Computed values

Task: estimate the DD-RSH-CAM result for Zr substituting for Mg in chalcopyrite MgSiP2 [I-42d] (1 in 10).
Answer: calculated largest E_g near the Fermi energy 1.226 eV, calculated ε(lowest unoccupied) − ε(highest occupied) 0.426 eV, total spin moment per cell 1.998 μ_B and highest spin moment of any atom 0.939 μ_B
Experiment gives undoped MgSiP2 (chalcopyrite, I-42d) a band gap of 2.03 eV (298 K, pseudodirect, E perpendicular to c, photoconductivity).